Within HSE06 (partly with r²SCAN force constants) + T-matrix and Boltzmann transport, the F(O) defect in zinc monoxide (defects of charge +1 at 1 × 10²⁰ cm⁻³, no scattering by free electrons or holes) (remark: the same calculation in r2SCAN missed its lab check on dopants that give free carriers; the defect's scattering is probably a little low; the longest shear waves are probably too slow) is found to have a mean phonon-defect scattering rate τ⁻¹ at 0.5 THz from the force-constant perturbation VK alone of 0.0053 ns⁻¹ and a mean phonon-defect scattering rate τ⁻¹ at 1 THz from the force-constant perturbation VK alone of 0.083 ns⁻¹.
Within PBEsol (partly with r²SCAN force constants) + T-matrix and Boltzmann transport, the Cl(N) defect in c-boron nitride (defect charge +1, spin moment 1 μB, 1×10²⁰ defects per cm³, phonon-electron scattering not included) (remark: the same calculation in r2SCAN missed its lab check on dopants that give free carriers; the defect's scattering is probably a little low; leaves out scattering by the defect's spin or reorientation; rough, as a distortion around the defect is nearly unstable; rough, as it relaxed to another structure than r2SCAN's; that move may be an artifact of one k-point) is found to have a mean phonon-defect scattering rate τ⁻¹ at 3 THz from the force-constant perturbation VK alone of 6.4 ns⁻¹, a mean phonon-defect scattering rate τ⁻¹ at 4 THz from the force-constant perturbation VK alone of 410 ns⁻¹, a mean phonon-defect scattering rate τ⁻¹ at 6 THz from the force-constant perturbation VK alone of 28 ns⁻¹, a mean phonon-defect scattering rate τ⁻¹ at 8 THz from the force-constant perturbation VK alone of 17 ns⁻¹, a mean phonon-defect scattering rate τ⁻¹ at 12 THz from the force-constant perturbation VK alone of 55 ns⁻¹ and a mean phonon-defect scattering rate τ⁻¹ at 16 THz from the force-constant perturbation VK alone of 110 ns⁻¹.
The P(Si) defect in beta-trisilicon tetranitride (defects of charge +1 at 1 × 10²⁰ cm⁻³, no scattering by free electrons or holes) was studied in r²SCAN + T-matrix and Boltzmann transport (remark: this method missed its lab check on dopants that give free carriers; the defect's scattering is probably a little low; this method makes the pure crystal's conductivity far too high), where its mean phonon-defect scattering rate τ⁻¹ at 2 THz from the force-constant perturbation VK alone equals 0.031 ns⁻¹, its mean phonon-defect scattering rate τ⁻¹ at 3 THz from the force-constant perturbation VK alone equals 0.38 ns⁻¹, its mean phonon-defect scattering rate τ⁻¹ at 4 THz from the force-constant perturbation VK alone equals 0.64 ns⁻¹, its mean phonon-defect scattering rate τ⁻¹ at 6 THz from the force-constant perturbation VK alone equals 3.6 ns⁻¹, its mean phonon-defect scattering rate τ⁻¹ at 8 THz from the force-constant perturbation VK alone equals 12 ns⁻¹ and its mean phonon-defect scattering rate τ⁻¹ at 12 THz from the force-constant perturbation VK alone equals 24 ns⁻¹.
P on Ge's site in zinc-blende GeSi (F-43m) (ordered model, charge +1, no free-carrier scattering, 1e20 defects/cm³) was studied in r²SCAN + T-matrix and Boltzmann transport (remark: this method missed its lab check on dopants that give free carriers; the real, disordered material conducts heat much less well), where its mean phonon-defect scattering rate τ⁻¹ at 0.5 THz from the force-constant perturbation VK alone equals 0.00032 ns⁻¹, its mean phonon-defect scattering rate τ⁻¹ at 1 THz from the force-constant perturbation VK alone equals 0.0049 ns⁻¹, its mean phonon-defect scattering rate τ⁻¹ at 1.5 THz from the force-constant perturbation VK alone equals 0.027 ns⁻¹, its mean phonon-defect scattering rate τ⁻¹ at 2 THz from the force-constant perturbation VK alone equals 0.13 ns⁻¹, its mean phonon-defect scattering rate τ⁻¹ at 3 THz from the force-constant perturbation VK alone equals 5.5 ns⁻¹ and its mean phonon-defect scattering rate τ⁻¹ at 4 THz from the force-constant perturbation VK alone equals 10 ns⁻¹.
Within r²SCAN + T-matrix and Boltzmann transport, the H(P) defect in gallium monophosphide (1×10²⁰ cm⁻³ defects in the +2 charge state, H displaced from the lattice site on relaxation, without phonon–carrier scattering) (remark: this method missed its lab check on dopants that give free carriers; the defect's scattering is probably a little low; rough, as an atom is too loosely held to be harmonic) is found to have a mean phonon-defect scattering rate τ⁻¹ at 0.5 THz from the force-constant perturbation VK alone of 0.18 ns⁻¹, a mean phonon-defect scattering rate τ⁻¹ at 1 THz from the force-constant perturbation VK alone of 4.8 ns⁻¹, a mean phonon-defect scattering rate τ⁻¹ at 1.5 THz from the force-constant perturbation VK alone of 130 ns⁻¹, a mean phonon-defect scattering rate τ⁻¹ at 2 THz from the force-constant perturbation VK alone of 110 ns⁻¹ and a mean phonon-defect scattering rate τ⁻¹ at 3 THz from the force-constant perturbation VK alone of 90 ns⁻¹.
Within r²SCAN + T-matrix and Boltzmann transport, the Ge(Si) defect in 4H-carborundum (4H structure, h site of the Si sublattice, 1 × 10^20 charge-neutral defects per cm³) (remark: this method missed its lab check) is found to have a mean phonon-defect scattering rate τ⁻¹ at 2 THz from the force-constant perturbation VK alone of 0.0018 ns⁻¹, a mean phonon-defect scattering rate τ⁻¹ at 3 THz from the force-constant perturbation VK alone of 0.011 ns⁻¹, a mean phonon-defect scattering rate τ⁻¹ at 4 THz from the force-constant perturbation VK alone of 0.047 ns⁻¹, a mean phonon-defect scattering rate τ⁻¹ at 6 THz from the force-constant perturbation VK alone of 0.47 ns⁻¹, a mean phonon-defect scattering rate τ⁻¹ at 8 THz from the force-constant perturbation VK alone of 4.4 ns⁻¹ and a mean phonon-defect scattering rate τ⁻¹ at 12 THz from the force-constant perturbation VK alone of 5.9 ns⁻¹.
Within PBEsol (partly with r²SCAN force constants) + T-matrix and Boltzmann transport, the Fe(i) defect in aluminium nitride (q = +1, S = 3/2, without phonon–carrier scattering, n_def = 1×10²⁰ cm⁻³) (remark: the same calculation in r2SCAN missed its lab check on dopants that give free carriers; the defect's scattering is probably a little low; leaves out scattering by the defect's spin or reorientation) is found to have a mean phonon-defect scattering rate τ⁻¹ at 2 THz from the force-constant perturbation VK alone of 0.42 ns⁻¹, a mean phonon-defect scattering rate τ⁻¹ at 3 THz from the force-constant perturbation VK alone of 2.5 ns⁻¹, a mean phonon-defect scattering rate τ⁻¹ at 4 THz from the force-constant perturbation VK alone of 10 ns⁻¹, a mean phonon-defect scattering rate τ⁻¹ at 6 THz from the force-constant perturbation VK alone of 110 ns⁻¹, a mean phonon-defect scattering rate τ⁻¹ at 8 THz from the force-constant perturbation VK alone of 120 ns⁻¹ and a mean phonon-defect scattering rate τ⁻¹ at 12 THz from the force-constant perturbation VK alone of 150 ns⁻¹.
Within PBEsol (partly with r²SCAN force constants) + T-matrix and Boltzmann transport, P on B's site in cubic BAs (F-43m) (charge +1, 1 unpaired electron, no free-carrier scattering, 1e20 defects/cm³) (remark: the same calculation in r2SCAN missed its lab check on dopants that give free carriers; leaves out scattering by the defect's spin or reorientation; rough, as its electronic state depends on the k-points) is found to have a mean phonon-defect scattering rate τ⁻¹ at 1.5 THz from the force-constant perturbation VK alone of 2.0 ns⁻¹, a mean phonon-defect scattering rate τ⁻¹ at 2 THz from the force-constant perturbation VK alone of 11 ns⁻¹, a mean phonon-defect scattering rate τ⁻¹ at 3 THz from the force-constant perturbation VK alone of 290 ns⁻¹, a mean phonon-defect scattering rate τ⁻¹ at 4 THz from the force-constant perturbation VK alone of 73 ns⁻¹, a mean phonon-defect scattering rate τ⁻¹ at 6 THz from the force-constant perturbation VK alone of 48 ns⁻¹ and a mean phonon-defect scattering rate τ⁻¹ at 8 THz from the force-constant perturbation VK alone of 41 ns⁻¹.
The S(C) defect in cubic diamond (carbon) (neutral, defect concentration 1 × 10²⁰ cm⁻³) was studied in HSE06 (partly with r²SCAN force constants) + T-matrix and Boltzmann transport (remark: the same calculation in r2SCAN missed its lab check; from a small supercell, whose images affect the defect strongly; the force constants are rough), where its mean phonon-defect scattering rate τ⁻¹ at 4 THz from the force-constant perturbation VK alone equals 1.9 ns⁻¹, its mean phonon-defect scattering rate τ⁻¹ at 6 THz from the force-constant perturbation VK alone equals 13 ns⁻¹, its mean phonon-defect scattering rate τ⁻¹ at 8 THz from the force-constant perturbation VK alone equals 77 ns⁻¹, its mean phonon-defect scattering rate τ⁻¹ at 12 THz from the force-constant perturbation VK alone equals 340 ns⁻¹, its mean phonon-defect scattering rate τ⁻¹ at 16 THz from the force-constant perturbation VK alone equals 160 ns⁻¹ and its mean phonon-defect scattering rate τ⁻¹ at 24 THz from the force-constant perturbation VK alone equals 110 ns⁻¹.
Li on Mg's site in MgO (Fm-3m) (charge -1, no free-carrier scattering, 1e20 defects/cm³) was studied in r²SCAN + T-matrix and Boltzmann transport (remark: this method missed its lab check on dopants that give free carriers; the defect's scattering is probably a little low), where its mean phonon-defect scattering rate τ⁻¹ at 2 THz from the force-constant perturbation VK alone equals 0.074 ns⁻¹, its mean phonon-defect scattering rate τ⁻¹ at 3 THz from the force-constant perturbation VK alone equals 0.65 ns⁻¹, its mean phonon-defect scattering rate τ⁻¹ at 4 THz from the force-constant perturbation VK alone equals 6.7 ns⁻¹, its mean phonon-defect scattering rate τ⁻¹ at 6 THz from the force-constant perturbation VK alone equals 87 ns⁻¹, its mean phonon-defect scattering rate τ⁻¹ at 8 THz from the force-constant perturbation VK alone equals 47 ns⁻¹ and its mean phonon-defect scattering rate τ⁻¹ at 12 THz from the force-constant perturbation VK alone equals 94 ns⁻¹.
Within r²SCAN + T-matrix and Boltzmann transport, the Mg(Ga) defect in IGZO (R3m) (modeled as ordered, q = -1 defects at 1E20/cm³, no phonon scattering by electrons or holes) (remark: this method missed its lab check on dopants that give free carriers; the defect's scattering is probably a little low; the real, disordered material conducts heat much less well) is found to have a mean phonon-defect scattering rate τ⁻¹ at 0.5 THz from the force-constant perturbation VK alone of 0.0033 ns⁻¹, a mean phonon-defect scattering rate τ⁻¹ at 1 THz from the force-constant perturbation VK alone of 0.046 ns⁻¹, a mean phonon-defect scattering rate τ⁻¹ at 1.5 THz from the force-constant perturbation VK alone of 0.20 ns⁻¹, a mean phonon-defect scattering rate τ⁻¹ at 2 THz from the force-constant perturbation VK alone of 0.75 ns⁻¹, a mean phonon-defect scattering rate τ⁻¹ at 3 THz from the force-constant perturbation VK alone of 15 ns⁻¹ and a mean phonon-defect scattering rate τ⁻¹ at 4 THz from the force-constant perturbation VK alone of 9.4 ns⁻¹.
The Mg(Al) defect in sapphire (aluminum(III) oxide) (defects of charge -1 at 1 × 10²⁰ cm⁻³, no scattering by free electrons or holes) was studied in HSE06 (partly with r²SCAN force constants) + T-matrix and Boltzmann transport (remark: the same calculation in r2SCAN missed its lab check on dopants that give free carriers; the defect's scattering is probably a little low), where its mean phonon-defect scattering rate τ⁻¹ at 2 THz from the force-constant perturbation VK alone equals 0.044 ns⁻¹, its mean phonon-defect scattering rate τ⁻¹ at 3 THz from the force-constant perturbation VK alone equals 0.23 ns⁻¹, its mean phonon-defect scattering rate τ⁻¹ at 4 THz from the force-constant perturbation VK alone equals 0.81 ns⁻¹, its mean phonon-defect scattering rate τ⁻¹ at 6 THz from the force-constant perturbation VK alone equals 6.8 ns⁻¹, its mean phonon-defect scattering rate τ⁻¹ at 8 THz from the force-constant perturbation VK alone equals 28 ns⁻¹ and its mean phonon-defect scattering rate τ⁻¹ at 12 THz from the force-constant perturbation VK alone equals 67 ns⁻¹.
The N(O) defect in wurtzite beryllium monoxide (defects of charge -1 at 1 × 10²⁰ cm⁻³, no scattering by free electrons or holes) was studied in PBEsol (partly with r²SCAN force constants) + T-matrix and Boltzmann transport (remark: the same calculation in r2SCAN missed its lab check on dopants that give free carriers; the defect's scattering is probably a little low; the change in the bonds probably reaches beyond the atoms calculated), where its mean phonon-defect scattering rate τ⁻¹ at 3 THz from the force-constant perturbation VK alone equals 0.034 ns⁻¹, its mean phonon-defect scattering rate τ⁻¹ at 4 THz from the force-constant perturbation VK alone equals 0.14 ns⁻¹, its mean phonon-defect scattering rate τ⁻¹ at 6 THz from the force-constant perturbation VK alone equals 0.98 ns⁻¹, its mean phonon-defect scattering rate τ⁻¹ at 8 THz from the force-constant perturbation VK alone equals 3.9 ns⁻¹, its mean phonon-defect scattering rate τ⁻¹ at 12 THz from the force-constant perturbation VK alone equals 23 ns⁻¹ and its mean phonon-defect scattering rate τ⁻¹ at 16 THz from the force-constant perturbation VK alone equals 22 ns⁻¹.
Within HSE06 (partly with r²SCAN force constants) + T-matrix and Boltzmann transport, Er on Ga's site in zinc-blende GaAs (F-43m) (neutral, 1e20 defects/cm³) (remark: the same calculation in r2SCAN missed its lab check; from a small supercell, whose images affect the defect strongly) is found to have a mean phonon-defect scattering rate τ⁻¹ at 0.5 THz from the force-constant perturbation VK alone of 0.12 ns⁻¹, a mean phonon-defect scattering rate τ⁻¹ at 1 THz from the force-constant perturbation VK alone of 2.9 ns⁻¹, a mean phonon-defect scattering rate τ⁻¹ at 1.5 THz from the force-constant perturbation VK alone of 63 ns⁻¹, a mean phonon-defect scattering rate τ⁻¹ at 2 THz from the force-constant perturbation VK alone of 120 ns⁻¹, a mean phonon-defect scattering rate τ⁻¹ at 3 THz from the force-constant perturbation VK alone of 45 ns⁻¹ and a mean phonon-defect scattering rate τ⁻¹ at 4 THz from the force-constant perturbation VK alone of 3.6 ns⁻¹.
Within HSE06 (partly with r²SCAN force constants) + T-matrix and Boltzmann transport, C on Ga's site in β-Ga2O3 (C2/m) (tetrahedral Ga site, charge +1, C relaxed off the site, no free-carrier scattering, 1e20 defects/cm³) (remark: the same calculation in r2SCAN missed its lab check on dopants that give free carriers; the defect's scattering is probably a little low) is found to have a mean phonon-defect scattering rate τ⁻¹ at 1.5 THz from the force-constant perturbation VK alone of 4.4 ns⁻¹, a mean phonon-defect scattering rate τ⁻¹ at 2 THz from the force-constant perturbation VK alone of 15 ns⁻¹, a mean phonon-defect scattering rate τ⁻¹ at 3 THz from the force-constant perturbation VK alone of 100 ns⁻¹, a mean phonon-defect scattering rate τ⁻¹ at 4 THz from the force-constant perturbation VK alone of 97 ns⁻¹ and a mean phonon-defect scattering rate τ⁻¹ at 6 THz from the force-constant perturbation VK alone of 120 ns⁻¹.
Interstitial Au in diamond cubic Si (Fd-3m) (charge +1, no free-carrier scattering, 1e20 defects/cm³) was studied in HSE06 (partly with r²SCAN force constants) + T-matrix and Boltzmann transport (remark: the same calculation in r2SCAN missed its lab check on dopants that give free carriers; from a small supercell, whose images affect the defect strongly; rough, as an atom is too loosely held to be harmonic), where its mean phonon-defect scattering rate τ⁻¹ at 1 THz from the force-constant perturbation VK alone equals 0.054 ns⁻¹, its mean phonon-defect scattering rate τ⁻¹ at 1.5 THz from the force-constant perturbation VK alone equals 0.30 ns⁻¹, its mean phonon-defect scattering rate τ⁻¹ at 2 THz from the force-constant perturbation VK alone equals 1.1 ns⁻¹, its mean phonon-defect scattering rate τ⁻¹ at 3 THz from the force-constant perturbation VK alone equals 21 ns⁻¹, its mean phonon-defect scattering rate τ⁻¹ at 4 THz from the force-constant perturbation VK alone equals 140 ns⁻¹ and its mean phonon-defect scattering rate τ⁻¹ at 6 THz from the force-constant perturbation VK alone equals 180 ns⁻¹.